Within PBE+SOC, Ga$_5$InP$_3$SbAs$_2$ (Pm) (remark: doubtful: it includes the strain energy of another functional's geometry) is found to have an excess enthalpy over a mechanical mixture of Pm InGa$_5$P$_3$As$_3$ and Pm InGa$_5$P$_3$Sb$_3$ of 7.595 meV atom⁻¹.